Simulation summary

crystal  symmetry  method  result
Zr2Si (dizirconium silicide)  P-62m  r2SCAN meta-GGA  zirconium 4d occupation number per atom 3.1; barycentre of the filled part of the Zr 4d band referenced to the Fermi energy -1.50 eV; silicon 3p occupation number per atom 3.1; barycentre of the filled part of the Si 3p band referenced to the Fermi energy -2.53 eV
Sc4Ta2In3C3  C2/c  r2SCAN meta-GGA  scandium 3d occupation number per atom 1.8; barycentre of the filled part of the Sc 3d band referenced to the Fermi energy -2.14 eV; tantalum 5d occupation number per atom 3.8; barycentre of the filled part of the Ta 5d band referenced to the Fermi energy -2.85 eV; indium 5s occupation number per atom 1.2; barycentre of the filled part of the In 5s band referenced to the Fermi energy -5.30 eV
MgMnAl9  P6_3/mmc  r2SCAN meta-GGA  mass per unit volume 2.77 g/cm³
UCr6P4  Pmmn  r2SCAN meta-GGA  ⟨V_Bader⟩(U) 19.1 Å³; ⟨V_Bader⟩(Cr) 10.9 Å³; ⟨V_Bader⟩(P) 17.5 Å³
La2MgIn  P4/mmm  r2SCAN meta-GGA  ⟨V_Bader⟩(La) 29.2 Å³; ⟨V_Bader⟩(Mg) 26.4 Å³; ⟨V_Bader⟩(In) 40.1 Å³
CsScVBr6  P312  r2SCAN+U+rVV10  electron DOS effective mass 9.9 mₑ; effective density of states in the conduction band at 300 K 7.9e+20 cm⁻³; energy difference from the first conduction band to the next with the same spin 0.00 eV; exchange splitting between the conduction band minima of the two spin channels 0.02 eV; mh* 34 mₑ; valence band DOS mass 13 mₑ
C14H14N4O2  P21/c  r2SCAN+rVV10  energy above hull (E_hull) 187 meV per atom; cohesive energy Ec 5.02 eV/atom; mass per unit volume 1.49 g/cm³
NdPdCd2  Cmcm  r2SCAN meta-GGA  resistivity–mean free path product along the worst axis 42.3 ×10⁻¹⁶ Ω m²